At the DFT (r2SCAN) level, Ge7C (Cm) (on the lattice of Si7C) (remark: without LO-TO splitting) shows a highest-frequency Γ mode without LO–TO splitting of 651 cm^-1.
According to DFT (r2SCAN), CsLi2P (R-3m, rhombohedral) has a calculated E_gap of 1.0 eV.